DFT results

crystal & case & theory & remark & result \\
\hline
a-HfO$_2$ slab with 6.7 surface OH per nm² & MoO2Cl2 adsorbed, 1.19 nm² cell & r2SCAN+rVV10 & one patch of a glass that a learned potential made & change in the surface-normal dipole moment per cell on adsorption, positive if its positive end is on the vacuum side -0.54 e Å; ZPVE contribution to the adsorption energy 0.04 eV; harmonic adsorption entropy at 250 °C and 1 bar -198 J/(mol K) \\
F-modified (100) Si (2×1 reconstruction, starting termination of one Cl per dimer atom, 5.1 F-for-Cl substitutions per nm²) & recoil ejection of F from the surface, kick along the outward normal to the F atom, which has 1 F-Si bond to the surface and lies 0.42 Å below the highest atom, 1.18 nm² cell at 0 K, one trajectory after a recoil of 6.879 eV & r2SCAN molecular dynamics & - & displacement of F along the outward surface normal after 6.75 fs 0.53 Å; displacement of F along the outward surface normal after 14.92 fs 1.06 Å; displacement of F along the outward surface normal after 25.41 fs 1.58 Å; displacement of F along the outward surface normal after 36.51 fs 2.02 Å; displacement of F along the outward surface normal after 52.93 fs 2.53 Å \\